[GGA-PBEsol] monoclinic Hf1 Mo2 O8 Ti1 [P2/m], ε_[001] = +1.5%, uniaxial: atomic volume = 11.4 Å³/atom